Simulation summary

- WNi14Zn (P4/mmm): DFT (r2SCAN) magnetic moment per atom 0.41 μB/atom
- GdS2 (P21/c): DFT (r2SCAN) magnetic moment per atom 0.00 μB/atom
- Sc3TaFe8 (R3m): DFT (r2SCAN) magnetic moment per atom 1.17 μB/atom
- Rb2EuF4 (I4/mmm): DFT (r2SCAN) magnetic moment per atom 0.99 μB/atom
- Rb3LiTc2O8 (P-3m1): DFT (r2SCAN) magnetic moment per atom 0.00 μB/atom
- HfTiRu2H6 (Amm2): DFT (r2SCAN) magnetic moment per atom 0.00 μB/atom
- TlAg2(CO3)2 (P-1): DFT (r2SCAN) magnetic moment per atom 0.00 μB/atom
- GdYCu2O2S2 (P4mm): DFT (r2SCAN) magnetic moment per atom 0.00 μB/atom
- CeIn2GaCl6 (P21/c): r2SCAN+U magnetic moment per atom 0.10 μB/atom
- Ra3MnN3 (P6_3/m): r2SCAN+rVV10 magnetic moment per atom 0.00 μB/atom
- Y6Rh2Zn (Immm): DFT (r2SCAN) magnetic moment per atom 0.00 μB/atom
- CeCu3Cl8 (C2/m): r2SCAN+rVV10 magnetic moment per atom 0.08 μB/atom
- CsPbVI6 (P1): r2SCAN+U+rVV10 magnetic moment per atom 0.22 μB/atom
- TiP3TeO12 (R3c): DFT (r2SCAN) magnetic moment per atom 0.00 μB/atom
- Tl2Cr2SnS6 (P-31m): DFT (r2SCAN) magnetic moment per atom 0.00 μB/atom
- La5Ga (C2/m): DFT (r2SCAN) magnetic moment per atom 0.05 μB/atom
- Pb2IrBr8 (P-1): r2SCAN+rVV10 magnetic moment per atom 0.00 μB/atom
- RaAm2Si2S8 (Cc): r2SCAN+rVV10 magnetic moment per atom 0.92 μB/atom
- C30H26MnN4O4S2 (P-1): r2SCAN+rVV10 magnetic moment per atom 0.07 μB/atom
- Ag2NiPO4 (Pmn2_1): r2SCAN+U magnetic moment per atom 0.00 μB/atom
- Eu5O4(SeO3)2Br3 (C2/m): DFT (r2SCAN) magnetic moment per atom 1.50 μB/atom
- ThFe2Al10 (Cmcm): DFT (r2SCAN) magnetic moment per atom 0.00 μB/atom
- Sr2Cu2CoO7 (P1): r2SCAN+U magnetic moment per atom 0.27 μB/atom
- Fe3B7O13F (R3c): r2SCAN+U magnetic moment per atom 0.00 μB/atom
- Hf2V4Si3C3 (C2/c): DFT (r2SCAN) magnetic moment per atom 0.00 μB/atom
- NiPt6Zn5 (Immm): DFT (r2SCAN) magnetic moment per atom 0.00 μB/atom
- CaCr2S4 (Imma): DFT (r2SCAN) magnetic moment per atom 0.86 μB/atom
- Hf3Zn7Al2 (R-3m): DFT (r2SCAN) magnetic moment per atom 0.01 μB/atom
- La4CoAu (C2/c): DFT (r2SCAN) magnetic moment per atom 0.00 μB/atom
- NpTeI (Pmmn): r2SCAN+rVV10 magnetic moment per atom 0.00 μB/atom
- HfMnGe2 (Pbam): DFT (r2SCAN) magnetic moment per atom 0.00 μB/atom
- Tl2CeAcSe4 (P2/m): r2SCAN+rVV10 magnetic moment per atom 0.12 μB/atom